Crystal  System  Functional  Remark  Result
isolated neutral N–Ne atom pair  lowest-lying state found, central collision (b = 0), energy in the centre-of-mass frame  scalar-relativistic CCSD(T)  not checked against measurements  minimum approach distance at an energy of 1000 eV 0.2641 Å; minimum approach distance at an energy of 3000 eV 0.1447 Å
reaction Ta(CH3O)5(g) + 2 SiH3N(CH3)2(g) → TaSi2(s) + 2 CH3NCH2(g) + 5 CO(g) + 23/2 H2(g)  -  ωB97M(2) with measured sublimation enthalpies and rev-vdW-DF2's formation energy of the solid  the same calculation in ωB97M-V missed its lab check  Δ_rH(298 K) 10.02 eV